Simulation summary

With r2SCAN+U, we obtain for AcMo(PO4)2 in P-3 a field gradient Vzz (Ac) of -15.6 ×10²¹ V/m², a field gradient's asymmetry (Ac) of 0.00, a field gradient Vzz (Mo) of -4.73 ×10²¹ V/m², a field gradient's asymmetry (Mo) of 0.00, a quadrupole coupling size (Mo) of 2.52 MHz and a highest NQR line (Mo) of 0.755 MHz.

With DFT (r2SCAN), we obtain for WMo5 in C2/m an electrons per atom (filled shells, W 5d) of 4.8, a band centre from the Fermi level (filled shells, W 5d) of -3.10 eV, an electrons per atom (filled shells, Mo 4d) of 5.2 and a band centre from the Fermi level (filled shells, Mo 4d) of -3.01 eV.

Calculations on the vanadium gold carbide V₃AuC₂ in P6₃/mmc with DFT (r2SCAN) yield a volume of 11 Å³/atom.

Calculations on the Ca-Mg-Ni-In compound CaMgNi₂In₄ in Amm2 with DFT (r2SCAN) yield an elastic constant (C11) of 109 GPa, an elastic constant (C12) of 63.6 GPa, an elastic constant (C13) of 54.1 GPa, an elastic constant (C22) of 109 GPa, an elastic constant (C23) of 44.7 GPa and an elastic constant (C33) of 104 GPa.

Calculations on the barium calcium copper germanide BaCa₂Cu₂Ge₂ in R3̄m with DFT (r2SCAN) yield an electrons per atom (filled shells, Ba 5p) of 6.0, a band centre from the Fermi level (filled shells, Ba 5p) of -13.80 eV, an electrons per atom (filled shells, Cu 3d) of 9.8, a band centre from the Fermi level (filled shells, Cu 3d) of -2.83 eV, an electrons per atom (filled shells, Ge 4s) of 1.7 and a band centre from the Fermi level (filled shells, Ge 4s) of -8.24 eV.

Calculations on the Sr-Ca-Zn compound SrCa₄Zn in P4/mmm with DFT (r2SCAN) (remark: metallic, and in good metals electrons carry most of the heat) yield a bulk over shear modulus of 1.73, a longitudinal sound speed of 3.92 km/s, a transverse sound speed of 2.24 km/s, a mean sound speed of 2.49 km/s, a Debye temperature of 219 K and a minimum lattice thermal conductivity of 0.41 W/(m K).

With r2SCAN+U+rVV10, we obtain for CuC₂O₄·3H₂O in Pcca an other spins edge below the valence band top of 0.31 eV and an other spins edge above the conduction band bottom of 1.50 eV.

Calculations on Cs2SrYbAs2 in P-4m2 with hybrid DFT (HSE06) yield a calculated least direct gap of 1.62 eV, a calculated band gap with spin-orbit coupling of 1.01 eV and a calculated least direct gap with spin-orbit coupling of 1.05 eV.